## CaGdPd4In2 in P-6m2
r²SCAN results
states at the Fermi level per eV per atom of its element (Ca 3d): 0.32
states at the Fermi level per eV per atom of its element (Gd 5d): 0.74
states at the Fermi level per eV per atom of its element (Gd 4f): 0.033
states at the Fermi level per eV per atom of its element (Pd 4d): 0.18
states at the Fermi level per eV per atom of its element (In 5s): 0.059
states at the Fermi level per eV per atom of its element (In 5p): 0.71

## RbMgScF6 in Imma, no. 74
r²SCAN results
nearest neighbours (Mg–F): 1.92 Å
nearest neighbours (Sc–F): 2.00 Å
nearest neighbours (Rb–F): 2.83 Å

## Ti2CrIr2AuAl2 in P-4m2, no. 115
r²SCAN results
mean spins with what they induce (Cr): 1.09 μB

## barium titanium sulfide (BaTiS3) in Pnma, no. 62
r²SCAN results
field gradient Vzz (Ba): -2.62 ×10²¹ V/m²
field gradient's asymmetry (Ba): 0.36
quadrupole coupling size (Ba): 14.9 MHz
highest NQR line (Ba): 7.62 MHz
field gradient Vzz (Ti): 0.28 ×10²¹ V/m²
field gradient's asymmetry (Ti): 0.66

## Cs2U3(HPO3)4(PO4)2 in C2/m, no. 12
r²SCAN+U shifted to the HSE06 gap results
refractive index at long wavelengths: 1.65
electronic permittivity: 2.74
refractive index at 589 nm: 1.67
birefringence at long wavelengths: 0.031
birefringence at 589 nm: 0.035
Abbe number: 48

## PdPt2Sn6 in P-3m1, no. 164
r²SCAN results
calculated band gap: 0.00 eV

## ScPdAuGa in F-43m, no. 216
r²SCAN results
mean Bader charge (Sc): 1.65 e
mean Bader charge (Pd): -0.82 e
mean Bader charge (Au): -1.14 e
mean Bader charge (Ga): 0.30 e

## NbPd2Zn in P4/mmm
r²SCAN results
shear modulus: 74.3 GPa
Young's modulus: 196 GPa
Poisson ratio: 0.32
density: 10.3 g/cm³
hydrostatic bulk modulus: 183 GPa
universal anisotropy index: 0.92

## AgInCr4Se8 in F-43m, no. 216
r²SCAN results
band centre from the valence band top (filled shells, Cr 3d): -2.08 eV
electrons per atom (filled shells, Se 4p): 4.6
band centre from the valence band top (filled shells, Se 4p): -2.86 eV

## LiSn(NH2)3 in P21/c
r²SCAN+rVV10 results
formation energy: -0.39 eV per atom

## Fr2TlInCl6 in Fm-3m, no. 225
r²SCAN+rVV10 results
highest NQR line (Cl): 11.5 MHz

## Cs4MnS4 in P42/nmc
r²SCAN+rVV10 results
electron density of states mass: 4.5 m_e
effective density of conduction states at 300 K: 2.4e+20 per cm³
distance to the next conduction band of its spin: 0.00 eV
distance to the conduction bottom of the other spin: 1.43 eV
hole mass: 2.0 m_e
hole density of states mass: 2.4 m_e

## Rb2Cu3F8 in C2/m
HSE results
sizes of the largest moments within atomic spheres (Cu): 0.83 μB

## CsSiB3O7 in Pna21, no. 33
r²SCAN results
bulk over shear modulus: 1.54
longitudinal sound speed: 4.31 km/s
transverse sound speed: 2.54 km/s
mean sound speed: 2.82 km/s
Debye temperature: 352 K
minimum lattice thermal conductivity: 0.92 W/(m K)

## Y3RhPt2Sn3 in P-62m, no. 189
r²SCAN results
formation energy: -1.14 eV per atom

## CaPt2Si in Pnma, no. 62
r²SCAN results
colour CIELAB (L*): 74
colour CIELAB (a*): 1
colour CIELAB (b*): 0.00
colour CIELAB (C*): 1